Compound; Functional; Remark; Common logarithm of an upper bound on the second-order rate coefficient in cm³ molecule⁻¹ s⁻¹ at 100 °C in the infinite-pressure limit; Common logarithm of an upper bound on the second-order rate coefficient in cm³ molecule⁻¹ s⁻¹ at 200 °C in the infinite-pressure limit; Common logarithm of an upper bound on the second-order rate coefficient in cm³ molecule⁻¹ s⁻¹ at 300 °C in the infinite-pressure limit; Common logarithm of an upper bound on the second-order rate coefficient in cm³ molecule⁻¹ s⁻¹ at 400 °C in the infinite-pressure limit
gas-phase reaction WO(NH₂)F₃ + NH₃ → WO(NH₂)₂F₂ + HF; collision-limit rate theory on ωB97M-V//ωB97X-D3(BJ); "this method missed its lab check on rates; no saddle was found, and the real rate may be far lower"; -15.9; -14.6; -13.7; -13.1
gas-phase formation of Hf(CH₃)₃I and Al(CH₃)₂I from Hf(CH₃)₂I₂ and Al(CH₃)₃ via ligand exchange; collision-limit rate theory on ωB97M-V//ωB97X-D3(BJ); "not checked against measurements; no saddle was found, and the real rate may be far lower"; -12.7; -11.8; -11.3; -10.9